Simulation summary

In2AlNP2 [Imm2] by r²SCAN => volume 20 Å³/atom
CaGa2 [R-3m] by GGA-PBEsol (remark: doubtful) => lattice constant c 17.73 Å